First-principles data

the aqueous cleavage of the Si-O bond of Si(OSi(OH)3)2(OH)-OSi(OH)3 (a cluster model of SiO2) by HF, 3 further explicit waters, etchant at 1 mol/L, associative path by LC-ωPBE-D3(BJ)/SMD//B3LYP-D4 (remark: this method missed its lab check) → Gibbs energy barrier at 25 °C (largest rise from the reactants or any minimum reached first) 63.6 kJ/mol, log10 of the Eyring rate per bond in s⁻¹ (25 °C, 1 mol/L of etchant) 1.7
cleavage of the Si–N bond of the silicon nitride cluster model Si(NH2)3-NHSi(OH)3 by H3PO4 in aqueous solution, 3 further explicit waters, etchant at 1 mol/L, an alternative to the lowest path found, associative path by r²SCAN-D4/SMD//B3LYP-D4 (remark: this method missed its lab check; ωB97M-V's Si-N barriers are far below those from measured etch rates) → Gibbs energy barrier at 25 °C (largest rise from the reactants or any minimum reached first) 45.9 kJ/mol
the aqueous cleavage of the Si-C bond of Si(OH)3-CH2SiH3 (a cluster model of SiC or SiCO) by acid hydrolysis with H3O⁺, 2 further explicit waters, etchant at 1 mol/L, an alternative to the lowest path found, direct path with no adduct by PBE0-D3(BJ)/SMD//B3LYP-D4 (remark: this method missed its lab check; probably too high, as the hydronium must stay beside the bond) → Gibbs energy barrier at 25 °C (largest rise from the reactants or any minimum reached first) 142.1 kJ/mol
the aqueous cleavage of the Si-O bond of Si(OH)3-OB(OH)3⁻ (a cluster model of borosilicate glass) by F⁻, 3 further explicit waters, etchant at 1 mol/L, an alternative to the lowest path found, associative path by ωB97M-V/C-PCM//B3LYP-D4 (remark: this method missed its lab check; continuum solvation is poor at so high a charge) → Gibbs energy barrier at 25 °C (largest rise from the reactants or any minimum reached first) 75.3 kJ/mol
the aqueous cleavage of the Si-O bond of Si(OH)F2-OSiH3 (a cluster model of SiO2) by HF2⁻, 3 further explicit waters, etchant at 1 mol/L, associative path by LC-ωPBE-D3(BJ)/SMD//B3LYP-D4 (remark: this method missed its lab check) → Gibbs energy barrier at 25 °C (largest rise from the reactants or any minimum reached first) 36.0 kJ/mol, log10 of the Eyring rate per bond in s⁻¹ (25 °C, 1 mol/L of etchant) 6.5
reaction of Ti(OH)$_3$-NHTi(OH)$_3$ (a model cluster for the oxidized titanium nitride surface) with H$_2$O$_2$ in water that breaks the Ti–N bond without O–O cleavage, 3 further explicit waters, etchant at 1 mol/L, a path on which the metal first binds the new group by PBE0-D3(BJ)/SMD//B3LYP-D4 (remark: this method missed its lab check; the metal has fewer neighbors than in many solids, so may react far more easily than its film; the metal may hold too few waters; ωB97M-V's barriers on metals are below measured ones; forms with a further bridge, which can be much lower, were left out) → Gibbs energy barrier at 25 °C (largest rise from the reactants or any minimum reached first) 35.9 kJ/mol, log10 of the Eyring rate per bond in s⁻¹ (25 °C, 1 mol/L of etchant) 6.5
the aqueous cleavage of the W-O bond of WO2(OH)-OWO2OH (a cluster model of WO3) by HF2⁻, 3 further explicit waters, etchant at 1 mol/L, an alternative to the lowest path found, a path on which the metal first binds the new group by ωB97M-V/SMD//B3LYP-D4 (remark: this method missed its lab check; the metal has fewer neighbors than in many solids, so may react far more easily than its film; the metal may hold too few waters; ωB97M-V's barriers on metals are below measured ones; forms with a further bridge, which can be much lower, were left out) → Gibbs energy barrier at 25 °C (largest rise from the reactants or any minimum reached first) 39.5 kJ/mol
the aqueous oxidation of the Si-Ge bond of SiH2(OH)-Ge(GeH3)3 (a cluster model of SiGe) by HO2⁻, 3 further explicit waters, etchant at 1 mol/L, multistep oxidation by ωB97M-V/C-PCM//B3LYP-D4 (remark: this method missed its lab check; ωB97M-V's barriers for Ge and SiGe are far above those from measured etch rates) → Gibbs energy barrier at 25 °C (largest rise from the reactants or any minimum reached first) 29.1 kJ/mol, log10 of the Eyring rate per bond in s⁻¹ (25 °C, 1 mol/L of etchant) 7.7